ωB97X-D3(BJ) predicts that the gas-phase oxidative addition Rh(MeCp) + Si2H6 → Rh(MeCp)(SiH3)2 has a Hirshfeld charge on the Rh in the product of 0.23 e. HSE predicts that interstitial F next to interstitial H in monoclinic HfO2 [P21/c] (in its lowest form at each charge) (remark: the supercell may bias an open shell's anisotropy; not checked against measurements) has a slope of the formation energy with tensile biaxial strain in the (001) plane (charge +1, Fermi level at the valence band top) of -51 meV/% and a slope of the formation energy with tensile strain under uniaxial stress along [100] (charge +1, Fermi level at the valence band top) of 37 meV/%. HSE06-D3(BJ)//r2SCAN+rVV10 predicts that the reaction O-H* + Ta(NtBu)(NMe2)3 → O-Ta(NtBu)(NMe2)2* + HNMe2 (Ta(NtBu)(NMe2)3 = (tert-butylimido)tris(dimethylamido)tantalum) on amorphous SiO2 with 4.1 OH/nm² (lateral cell area: 1.45 nm²) (remark: not checked against measurements; one patch of a glass that a learned potential made; the slab has a lower form) has a reaction energy (from the separated reactants to the adsorbed products) of -2.19 eV, a reaction energy (from the separated reactants to the separated products) of -1.52 eV, a reaction energy (from the separated reactants to the separated products, with the surface annealed) of -1.66 eV and a desorption energy of the gaseous product of 0.67 eV. rev-vdW-DF2//r2SCAN+rVV10 gives the reaction Cl(g) → Cl(surface) on clean Mo(110) surface after uptake of 1.2 Cl atoms/nm² (lateral cell area of 0.84 nm²) (remark: r2SCAN+rVV10 missed its lab check) a mean reaction energy (from zero up to this coverage) of -4.43 eV. r2SCAN on r2SCAN+rVV10 geometries gives V-doped 2H-MoS2 (P63/mmc) with 2% of Mo sites substituted (3.7×10²⁰ cm⁻³) (periodically doped bulk layered solid, neutral dopants, cell held at the pristine r2SCAN+rVV10 size and shape, no spin-orbit interaction) (remark: not checked against measurements) a shift of the valence band edge on doping (aligned at the host's cores) of 0.049 eV, a spectral weight kept by the valence band edge of 97 %, a share of the valence band edge on V of 3.6 %, a shift of the conduction band edge on doping (aligned at the host's cores) of 0.021 eV, a spectral weight kept by the conduction band edge of 99 % and a share of the conduction band edge on V of 0.9 %. rev-vdW-DF2 predicts that the reaction CH3C(C)CC(CH3)CHO* + O* → CH3C(C)CC(CH3)CO* + OH* on Ru(10-11) (remark: a lower path, on which other bonds change too, may exist) has a C-H distance in the transition state (breaking bond) of 1.59 Å, a H-O distance in the transition state (forming bond) of 1.39 Å, a magnitude of the transition state's imaginary frequency (rigid slab) of 1562 cm-1, a net Bader charge on the adsorbate in the transition state of -2.09 e and a zero-point correction to the forward barrier of -0.13 eV. PBE0-D3(BJ)//ωB97X-D3(BJ) gives the reaction AuCl(PH3)(g) + e⁻ → AuCl⁻(g) + PH3(g) (remark: not checked against measurements) a thermochemical threshold energy at 0 K of 0.33 eV. rev-vdW-DF2 predicts that a 5-layer stack of BN in Ab Bc Ab Ca Ac stacking (atomic planes listed from the bottom, A/B/C for anions and a/b/c for cations) (remark: not checked against measurements) has a spacing between the facing atomic planes of layers 1 and 2 (from the bottom) of 3.272 Å, a spacing between the facing atomic planes of layers 2 and 3 (from the bottom) of 3.261 Å, a spacing between the facing atomic planes of layers 3 and 4 (from the bottom) of 3.259 Å and a spacing between the facing atomic planes of layers 4 and 5 (from the bottom) of 3.285 Å. transition-state theory on rev-vdW-DF2//r2SCAN+rVV10 predicts that the reaction AlMe2(OiPr) → AlMe(OiPr)* + Me* (AlMe2(OiPr) = isopropoxodimethylaluminium) at a full inhibitor layer of butanethiol (bound by BuSH → C4H9S* + ½ H2; 6.1 per nm²), less one molecule per cell, on clean Cu(111) (surface cell area 1.48 nm², p = 10 Pa) (remark: not checked against measurements; with estimated vibrations) has a log10 of the rate constant of the reaction from the adsorbed state in s⁻¹ (250 °C) of -0.7. ωB97M-V//ωB97X-D3(BJ) predicts that the gas-phase reaction H2O + cyclo[OSiH2OSiH2OSiH2] → HOSiH2OSiH2OSiH2OH (second reactant: a molecular model of a siloxane ring of three Si; surface modeled: silica) (remark: not checked against measurements) has an activation enthalpy at 298 K (from separated reactants, singlet path) of 101.9 kJ/mol. r²SCAN predicts that a Si dangling bond bonded to two Si atoms and one O atom near the SiO2/strained Si0.75Ge0.25(001) interface, Si0.75Ge0.25 at the in-plane lattice constant of Si (0.7 Å into the Si0.75Ge0.25 from interface 2, total charge -1, reaction: Si-H → H in one of that atom's back bonds) (remark: one path at one site in one model; a carrier stays in the bands, so the reacting atoms have another charge; only H's modes are counted, with one too many at the saddle; the same calculation in HSE06 missed its lab check) has a zero-point correction to the forward barrier (with hydrogen) of -0.046 eV, a zero-point correction to the forward barrier (with deuterium) of -0.033 eV, a zero-point correction to the reverse barrier (with hydrogen) of -0.010 eV, a zero-point correction to the reverse barrier (with deuterium) of -0.007 eV, a zero-point correction to the reaction energy (with hydrogen) of -0.036 eV and a zero-point correction to the reaction energy (with deuterium) of -0.026 eV. optB88-vdW//rev-vdW-DF2 gives the reaction cyclo[CH2CHCHCHCHCH]* → C6H6* + H* on N/Ti-terminated TiN(100) (remark: not checked against measurements) a reaction energy (each species adsorbed separately) of 0.15 eV. ωB97M-V/SMD//B3LYP-D4 predicts that the aqueous cleavage of the Si-O bond of Si(CH3)3-OSiH3 (a cluster model of a low-k organosilicate) by water (helped by NH4⁺) (with 3 extra water molecules treated explicitly, 1 mol L⁻¹ etchant, direct pathway involving no adduct) (remark: this method missed its lab check; the change with temperature is unreliable) has a Gibbs energy barrier at 80 °C (largest rise from the reactants or any minimum reached first) of 130.5 kJ/mol and a log10 of the Eyring rate per bond in s⁻¹ (80 °C, 1 mol/L of etchant) of -6.4. GGA-PBEsol gives monoclinic ZrO2, space group P21/c, doped with zinc (9.38% of cation sites) and containing 4.69% compensating oxygen vacancies (relaxed lattice parameters and positions (zero stress), one Zr29Zn3O61 SQS, no configurational averaging) a mean static permittivity (at fixed strain) of 20.3, a lowest principal static permittivity (at fixed strain) of 17.7, a middle principal static permittivity (at fixed strain) of 21.4 and a highest principal static permittivity (at fixed strain) of 21.7. DD-RSH-CAM gives Pt replacing Zr (PtZr) in tetragonal zirconium(IV) oxide (remark: a further charge may be stable; the carriers may be the host's own; a charge may not be stable) a highest stable charge of 6 e. r2SCAN+rVV10 predicts that GaMe3 adsorbed on Si0.5Ge0.5(100)-(2×1), with one H on each dimer atom (coverage 0.82 per nm², reacted: split into GaC2H6 (on Ge) and CH3 (on Si), 1 Ga-C bond opened) (remark: not checked against measurements; one random arrangement of the alloy; other products may be lower) has a reactive adsorption energy from the gas (negative if exothermic) of -0.83 eV.